DFT results

## ZrF4(s) (C2/c), etch reaction ZrF4(s) + 4 CH3OH(g) → Zr(OCH3)4(g) + 4 HF(g)
HSE06-D3(BJ)//r2SCAN+rVV10 results
remark: only r2SCAN+rVV10 has a lab check's verdict
ΔE_rxn per atom removed (overall reaction): 4.02 eV